We ran TM on Ga1 Pd4 in Cmmm and found that its volume is 15.6 Å³ per atom.
When MgZnCd2Te4 in Cm is calculated with DFT-HSE06, the volume is 33.3 Å³ per atom.
When Ti2SnAsTe2 in P-4m2 is calculated with r2SCAN+D3(BJ), the volume is 20.8 Å³ per atom.
When CaGeF4 in Amm2 is calculated with PET-MAD-S 1.6 (machine-learned potential), the volume is 14.2 Å³ per atom.